Calculated properties

Task: estimate the DFT-r2SCAN result for AgZnAl₂ (space group R-3m, no. 166).
Answer: ΔE_f 0.00 eV per atom